Calculated properties

reaction H$_2$Se(g) → SeH(g) + H(g); PBE0-D3(BJ)//ωB97X-D3(BJ) (remark: not checked against measurements); bond dissociation energy D_0 3.23 eV
the gas-phase reaction WOF4 + NH3 → WOF3(NH2) + HF; ωB97M-V//PBE0-D3(BJ) (remark: not checked against measurements; the barrier from the reactants' complex may be much higher); enthalpy of activation at 298 K (one step, relative to separated reactants) 75.8 kJ mol⁻¹; one-step free-energy barrier at T = 298 K and p = 1 bar, measured from the isolated reactants 119 kJ mol⁻¹; one-step free-energy barrier at T = 500 K and p = 1 bar, measured from the isolated reactants 148 kJ mol⁻¹; one-step free-energy barrier at T = 700 K and p = 1 bar, measured from the isolated reactants 177 kJ mol⁻¹
bare NiSi(010), in the setting Pnma, whose b is the shortest axis, C atom (bonded to 3 C) of intact adsorbed Pt(MeCp)Me3, coverage 0.89 per nm²; r²SCAN on r²SCAN+rVV10 geometries (remark: the thin slab distorts; the surface is metastable, as it has a lower form; partly dissociated, with a bond stretched by over 18%; at best metastable, as a reacted form is lower); Bader atomic charge q(C) in the electronic ground state -0.12 e; Bader atomic charge q(C) in the core-hole final state, hole charge counted -1.24 e; gain in QTAIM electron population of the adsorbate due to the core hole (exaggerates the charge transfer) 0.65
a-HfO$_2$ (6.7 OH/nm²), reaction OH* + MeSH → SMe* + H2O (MeSH = methanethiol), surface cell area 1.19 nm², p = 10 Pa; transition-state theory on optB88-vdW//r²SCAN+rVV10 (remark: r2SCAN+rVV10 missed its lab check on sticking probabilities; an unconfirmed saddle; one patch of a glass that a learned potential made; the saddle may be that of another motion; with estimated vibrations); Arrhenius activation energy of the surface reaction starting from the adsorbed state at 250 °C 0.48 eV; decadic logarithm of the rate coefficient in s⁻¹ for reaction out of the adsorbed state at 250 °C 8.8; log10 of the reaction probability at 250 °C -2.4
diamond cubic Si (Fd-3m), substitutional N atom, charge 0, spin 1/2, about C3v symmetry, nucleus: Si with 4 Si at 2.35 to 2.36 Å, 5.83 Å from the atom with the most spin, mean of 3 alike; DD-PBE0 on HSE06 geometries (remark: the isotropic part lacks core polarization); A$_{iso}$(²⁹Si) -17.8 MHz; axial spin-dipolar term b of the ²⁹Si A-tensor (A∥ = a$_{iso}$ + 2b) -1.97 MHz
P in place of one Pd atom 4.5 Å below the Pd(111) surface; rev-vdW-DF2; perpendicular height of phosphorus measured from the outermost atoms of the clean surface -4.12 angstrom; off-center displacement of P 0.59 angstrom; shortest P–Pd distance 2.35 angstrom; q$_{Bader}$(P) 0.23 e; max. host atom displacement 0.20 angstrom
amorphous 2:1:2 indium-gallium-zinc oxide, Ga atom (bonded to 4 O; to 5 O without the defect; 3.05 Å from the defect) at an O vacancy (charge +2; the missing O was bonded to 2 In and 1 Zn; nearest metals In at 2.1 Å, In at 2.4 Å, Zn at 2.7 Å, Ga at 3.1 Å and Zn at 3.4 Å); r²SCAN (remark: such values missed their lab check; a learned potential made the glass); NQCC C_Q for Ga-71 12.9 MHz; quadrupole asymmetry parameter η 0.88
zinc-blende InP (F-43m), Pt on In's site; DD-RSH-CAM; no-phonon line energy for hole trapping by the defect in charge state -1 0.84 eV; d$_{FC}$ (hole capture, initial charge state -1) 0.18 eV; mean phonon energy E$_{ph}$ for capture of a hole by the -1 charge state 22 meV; lower bound on the Huang–Rhys factor S for hole capture in charge state -1 8.3; ΔE$_b$ (classical, nonradiative hole capture, q = -1) 0.59 eV; emission peak energy for radiative hole capture in charge state -1 0.66 eV